| Formula | Space group | System | Method | Remark | avg. 1NN radial relaxation around the defect (+ outward, − inward) [Å] | Largest displacement of a host atom [Å] |
|---|---|---|---|---|---|---|
| orthorhombic CsY₂F₇ | Cmmm | point defect V_F× (site 2 of 3), 40 atoms/cell | HSE06 hybrid DFT | - | -0.009 | 0.040 |
| monoclinic Y₆Si₂PTe₃ | C2/m | point defect V_Te× (site 2 of 2), 36 atoms/cell | r2SCAN meta-GGA | - | -0.012 | 0.036 |
| tetragonal ordered Ta₀.₂Nb₀.₈Mo | P4/mmm | point defect Nb_Ta×, 40 atoms/cell | r2SCAN meta-GGA | - | -0.001 | 0.007 |
| orthorhombic MgCrGaS₄ | Imma | point defect Ga_Cr×, 28 atoms/cell | r2SCAN meta-GGA | - | 0.033 | 0.040 |
| Na3LiI4 | Cmmm | neutral Na vacancy (site 1 of 2), 32-atom cell | r2SCAN meta-GGA | - | 0.096 | 0.166 |
| YTi3Pd12 | P4/mmm | neutral Pd vacancy (site 5 of 5), 32-atom cell | r2SCAN meta-GGA | - | -0.050 | 0.109 |
| triclinic K₃H₂GeNO₃ | P-1 | point defect V_H× (site 2 of 2), 40 atoms/cell | HSE06 hybrid DFT | - | 0.227 | 0.237 |
| monoclinic Sr₂LaRh | Cm | point defect V_Rh×, 36 atoms/cell | r2SCAN meta-GGA | - | 0.092 | 0.146 |
| cubic FeGa₄ | Im-3m | point defect V_Fe×, 25 atoms/cell | r2SCAN meta-GGA | - | -0.090 | 0.092 |
| orthorhombic Ni₃O₄ | Cmmm | point defect V_O× (5-fold site), 28 atoms/cell | r2SCAN meta-GGA | doubtful | -0.035 | 0.090 |
| cubic ScHf₆N₈ | Fm-3m | point defect V_Hf×, 30 atoms/cell | r2SCAN meta-GGA | - | 0.119 | 0.150 |
| Zr3IrCoNiAl3 | P3 | neutral Ir-on-Zr antisite, 27-atom cell | r2SCAN meta-GGA | - | -0.104 | 0.501 |
| rhombohedral Mg₂Fe₃P | R-3m | point defect Mg_Fe×, 24 atoms/cell | r2SCAN meta-GGA | not the ground state | 0.078 | 0.223 |
| cubic HfRhPdSn | F-43m | point defect V_Sn×, 32 atoms/cell | r2SCAN meta-GGA | - | -0.119 | 0.213 |
| Ta2NbIr | P42/mmc | neutral Ta vacancy, 32-atom cell | r2SCAN meta-GGA | - | -0.031 | 0.200 |
| trigonal TaPt₃Se₆Te₂ | P3m1 | point defect Te_Pt× (site 3 of 3), 36 atoms/cell | r2SCAN+D3(BJ) | - | 0.233 | 0.295 |
| monoclinic ScAgSn₂Se₄ | P2/m | point defect V_Sn× (site 1 of 2), 32 atoms/cell | r2SCAN meta-GGA | - | 0.041 | 0.174 |
| tetragonal SrPd₂GeP | I4mm | point defect V_P×, 25 atoms/cell | r2SCAN meta-GGA | - | 0.384 | 0.472 |
| orthorhombic Sr₂Zn₄Ga₃Ge | C222 | point defect V_Zn× (site 2 of 3), 30 atoms/cell | r2SCAN meta-GGA | - | -0.057 | 0.162 |
| hexagonal Hf₂IrAl₃ | P6₃/mmc | point defect V_Al×, 36 atoms/cell | r2SCAN meta-GGA | - | -0.071 | 0.153 |
| trigonal Ga₅AlAsSb₅ | P3m1 | point defect V_Sb× (site 4 of 5), 36 atoms/cell | r2SCAN meta-GGA | - | -0.639 | 1.696 |
| Hf2ZrGeO8 | I-42m | neutral O vacancy (3-fold site), 24-atom cell | r2SCAN meta-GGA | - | -0.042 | 0.137 |
| monoclinic Y₆GaTe₅ | C2/m | point defect V_Te× (site 2 of 3), 36 atoms/cell | r2SCAN meta-GGA | - | -0.087 | 0.104 |
| monoclinic ordered In₀.₃₇₅Ga₀.₆₂₅As | Pm | point defect Ga_In× (site 3 of 3), 32 atoms/cell | r2SCAN meta-GGA | - | -0.118 | 0.145 |